Simulation summary

formula	symmetry	case	theory	remark	result
hydroxylated rutile SnO2(110), with 4.7 terminal OH and 4.7 bridging OH per nm²	-	ordered monolayer of the aminosilane C22H49NSi (O-H* + R-SiMe2(NMe2) → O-SiMe2R* + HNMe2, R = octadecyl)	r2SCAN+rVV10 on rev-vdW-DF2 geometries	not checked against measurements; sensitive to the slab's thickness; a small difference, which magnifies errors	reaction energy per additional molecule as coverage goes from 2.33 to 3.11 nm⁻² (negative if favourable) -0.9 eV
amorphous InGaZnO_x (In/Ga/Zn molar ratio 10/1/1)	-	O atom (bonded to 3 In and 1 Zn; 3.24 Å from the defect) at interstitial H (charge +1; as a hydroxyl; nearest metals In at 2.5 Å, In at 2.6 Å, In at 2.6 Å, In at 2.8 Å and In at 3.1 Å)	r²SCAN	such values missed their lab check; a learned potential made the glass; includes a lasting rearrangement of the glass	nuclear quadrupole coupling constant C_Q of ¹⁷O 2.07 MHz; EFG tensor asymmetry 0.87
HfSiO4	I41/amd	Y on Hf's site next to Y on Hf's site, in its lowest form at each charge	HSEsol	the supercell may bias an open shell's anisotropy; not checked against measurements	lowest principal value of the force dipole tensor at defect charge q = -1, Fermi level at the top of the valence band (positive when it dilates the crystal) 24.7 eV; elastic dipole tensor, middle principal component, q = -1, EF at VBM, positive if the defect expands the lattice 27.1 eV; largest principal value of the elastic dipole tensor in charge state -1 with the Fermi level at the VBM (positive for lattice expansion) 28.2 eV
gaseous Cu(nacnac)(NCMe)	-	name: (acetonitrile)(N,N'-dimethyl-2,4-pentanediiminato)copper	G0W0@ωB97X-D3(BJ)//ωB97X-D3(BJ)	not checked against measurements	ionisation energy of occupied level 7, counted from the highest, degenerate levels grouped 10.6 eV; ionisation energy of occupied level 8, counted from the highest, degenerate levels grouped 10.9 eV; ionisation energy of occupied level 9, counted from the highest, degenerate levels grouped 11.2 eV; ionisation energy of occupied level 10, counted from the highest, degenerate levels grouped 12.3 eV; ionisation energy of occupied level 11, counted from the highest, degenerate levels grouped 12.5 eV; ionisation energy of occupied level 12, counted from the highest, degenerate levels grouped 12.6 eV